Computed values

MoRuB8 (Pmma)
functional: r²SCAN
shear elastic modulus: 217 GPa
elastic modulus (E): 521 GPa

Ga2Ge2AsTe (P-3m1)
functional: r²SCAN
shear elastic modulus: 23 GPa
elastic modulus (E): 55 GPa

Rb3BiSe3 (P213)
functional: r2SCAN+rVV10
shear elastic modulus: 8 GPa
elastic modulus (E): 20 GPa

BeSe (P63mc)
functional: r2SCAN+rVV10
shear elastic modulus: 57 GPa
elastic modulus (E): 138 GPa

Rh4IrCd2SiB2 (P4/mbm)
functional: r²SCAN
shear elastic modulus: 90 GPa
elastic modulus (E): 239 GPa

CsGaGe4Se10 (I-4)
functional: r2SCAN+rVV10
shear elastic modulus: 6 GPa
elastic modulus (E): 16 GPa

BaY2MnO5 (Pnma)
functional: r2SCAN+U
shear elastic modulus: 66 GPa
elastic modulus (E): 169 GPa

Mo3NiGe4 (R3)
functional: GGA-PBEsol
shear elastic modulus: 88 GPa
elastic modulus (E): 230 GPa

Fe4GeAs3Te4 (P1)
functional: r²SCAN
shear elastic modulus: 91 GPa
elastic modulus (E): 213 GPa

K2Au3Si4O8 (P6/mmm)
functional: r²SCAN
shear elastic modulus: 20 GPa
elastic modulus (E): 52 GPa

Nb3Au (P4/nmm)
functional: GGA-PBEsol
shear elastic modulus: 43 GPa
elastic modulus (E): 120 GPa

Mg11Zn4VS16 (I4/mmm)
functional: r²SCAN
shear elastic modulus: 56 GPa
elastic modulus (E): 138 GPa

Sc6Pd7Al16 (Fm-3m)
functional: r²SCAN
shear elastic modulus: 68 GPa
elastic modulus (E): 171 GPa

ordered MgTe0.25Se0.75 (I-42m)
functional: r2SCAN+rVV10
shear elastic modulus: 16 GPa
elastic modulus (E): 43 GPa

ordered AcTe0.5Se0.5 (Fd-3m)
functional: r2SCAN+rVV10
shear elastic modulus: 26 GPa
elastic modulus (E): 70 GPa

Sc3Zr6C8 (P-3m1)
functional: r²SCAN
shear elastic modulus: 86 GPa
elastic modulus (E): 217 GPa

Sn3O4 (Pbcn)
functional: r2SCAN+rVV10
shear elastic modulus: 34 GPa
elastic modulus (E): 80 GPa

Cs4PbSnGe2 (I-4)
functional: r2SCAN+rVV10
shear elastic modulus: 8 GPa
elastic modulus (E): 20 GPa

In12Sn5Te12 (I-43m)
functional: GGA-PBEsol
shear elastic modulus: 15 GPa
elastic modulus (E): 37 GPa

Ag3Al5S9 (P21)
functional: r2SCAN+rVV10
shear elastic modulus: 20 GPa
elastic modulus (E): 54 GPa

Fe6Ge2B (P-62m)
functional: r²SCAN
shear elastic modulus: 86 GPa
elastic modulus (E): 222 GPa

Ga5As3S3 (Pmm2)
functional: r2SCAN+rVV10
shear elastic modulus: 31 GPa
elastic modulus (E): 77 GPa

CrZr15O7N17 (P1)
functional: r²SCAN
shear elastic modulus: 91 GPa
elastic modulus (E): 234 GPa

CdZnAsI (Pna21)
functional: r2SCAN+rVV10
shear elastic modulus: 14 GPa
elastic modulus (E): 36 GPa

KPt4Zn2 (P4/mmm)
functional: r²SCAN
shear elastic modulus: 26 GPa
elastic modulus (E): 69 GPa

RbZn2GaSe3S (C2/c)
functional: r²SCAN
shear elastic modulus: 20 GPa
elastic modulus (E): 51 GPa

Cu3Sb (P63/mmc)
functional: r2SCAN+rVV10
shear elastic modulus: 21 GPa
elastic modulus (E): 59 GPa

Ti24N31 (C2/m)
functional: r²SCAN
shear elastic modulus: 134 GPa
elastic modulus (E): 313 GPa

Rh6GeAs3 (P-6m2)
functional: GGA-PBEsol
shear elastic modulus: 63 GPa
elastic modulus (E): 169 GPa

BaY2F8 (C2/m)
functional: r²SCAN
shear elastic modulus: 38 GPa
elastic modulus (E): 99 GPa

Co4Ge3As (Pm)
functional: r²SCAN
shear elastic modulus: 97 GPa
elastic modulus (E): 240 GPa

ZnInSnN3 (Cc)
functional: r2SCAN+rVV10
shear elastic modulus: 63 GPa
elastic modulus (E): 166 GPa